formula & case & functional & remark & result \\
\hline
the reaction Ti(CH3)Cl3* → TiCl3* + CH3* on Si-terminated C49-TiSi2(021) (axes a < c < b) & - & harmonic transition-state theory on RPBE//rev-vdW-DF2 & DFT didn't follow the whole path & log10 of the reaction probability per collision from the gas (300 °C) -15.6 \\
the reaction Si3H8* → SiH3SiH2* + SiH3* on Si-terminated MnP-type RhSi(011) (axes b < a < c) & - & harmonic transition-state theory on RPBE//rev-vdW-DF2 & it probably has a faster way to split; only an estimate, as no saddle converged & log10 of the reaction probability per collision from the gas (300 °C) -13.4 \\
reaction Rh(cod)(Cp)* → Rh(Cp)* + cod* on Rh(111) precovered with 5.1 O per nm² & 1.57 nm² cell, cod: 1,5-cyclooctadiene & harmonic transition-state theory on RPBE//rev-vdW-DF2 & any barrier to entering the layer is left out; DFT didn't follow the whole path; may be too fast, as any rise to the separated fragments isn't counted & log10 of the reaction probability per collision from the gas (300 °C, if the layer doesn't block it) -24.9 \\
reaction Cu(iPr-amd)* → Cu(CH3CH(CH2)NC(CH3)NCH(CH3)CH3)* + H* on Al-terminated θ-CuAl2(001) precovered with 3.8 CH3 per nm² & 1.83 nm² cell, iPr-amd: N,N'-diisopropylacetamidinate & harmonic transition-state theory on r2SCAN+rVV10//rev-vdW-DF2 & the same calculation in rev-vdW-DF2 missed its lab check on clean surfaces' barriers; the surface itself rearranges; the search may have missed a lower arrangement of the layer; may be too fast, as any rise to the separated fragments isn't counted & log10 of the reaction probability per collision from the gas (300 °C, if the layer doesn't block it) 0.0 \\
the reaction MoH2Cp2* → MoH2(Cp)* + (Cp)* on Mo(110) precovered with 11.4 H per nm² & 1.75 nm² cell & harmonic transition-state theory on optB88-vdW//rev-vdW-DF2 & the same calculation in rev-vdW-DF2 missed its lab check on clean surfaces' barriers; may be too fast, as any rise to the separated fragments isn't counted & log10 of the reaction probability per collision from the gas (300 °C, if the layer doesn't block it) 0.0 \\
AlH$_{2}$(CH$_{3}$)(a) → AlH(CH$_{3}$)(a) + H(a) on IrAl(110)-Al/Ir & - & harmonic transition-state theory on RPBE//rev-vdW-DF2 & - & log10 of the reaction probability per collision from the gas (300 °C) 0.0 \\
C$_{2}$H$_{2}$(ads) → 2 CH(ads) on Ir(111) with 23.3 preadsorbed B atoms per nm² & lateral cell area: 1.03 nm² & harmonic transition-state theory on rev-vdW-DF2 & this method missed its lab check on clean surfaces' barriers; the saddle has no imaginary mode on a rigid slab; the surface itself rearranges; the layer rearranges into a higher form than its reference, and a lower one may exist; the search may have missed a lower arrangement of the layer & log10 of the reaction probability per collision from the gas (300 °C) 0.0 \\
elementary reaction Ru(acac)3(ads) → Ru(CH$_{3}$C(O)CHC(CH$_{2}$)O)(acac)2(ads) + H(ads) on the Ru(10-11) surface & acac: acetylacetonate & harmonic transition-state theory on r2SCAN+rVV10//rev-vdW-DF2 & the same calculation in rev-vdW-DF2 missed its lab check on barriers; the barrier may be far too high, as the path may not begin at the reactant's lowest pose & log10 of the reaction probability per collision from the gas (300 °C) 0.0 \\
scission of surface-bound Co(CO)$_{3}$(NO) into surface-bound Co(CO)$_{3}$ and NO on Co(0001) & - & harmonic transition-state theory on r2SCAN+rVV10//rev-vdW-DF2 & the same calculation in rev-vdW-DF2 missed its lab check on barriers; it probably has a faster way to split & log10 of the reaction probability per collision from the gas (300 °C) 0.0 \\
surface reaction MoOCl$_{4}$_ad → MoOCl$_{3}$_ad + Cl_ad on Si-terminated MoSi$_{2}$(112) (tetragonal phase) in the presence of 19.4 coadsorbed Mo per nm² & lateral cell area: 1.24 nm² & harmonic transition-state theory on rev-vdW-DF2 & this method missed its lab check on clean surfaces' barriers; the saddle has no imaginary mode on a rigid slab; an earlier saddle may be higher; may be too fast, as any rise to the separated fragments isn't counted & log10 of the reaction probability per collision from the gas (300 °C) 0.0 \\
the reaction Ni(tmeda)Cl2* → Ni(CH3N(CH2)CH2CH2N(CH3)CH3)Cl2* + H* on Al/Ni-terminated NiAl(110) precovered with 12.2 Al per nm² & 1.64 nm² cell, tmeda: tetramethylethylenediamine & harmonic transition-state theory on RPBE//rev-vdW-DF2 & only an estimate, as no saddle converged; may be too fast, as any rise to the separated fragments isn't counted; may be bound too weakly, as this method favours another spin & log10 of the reaction probability per collision from the gas (300 °C) -9.5 \\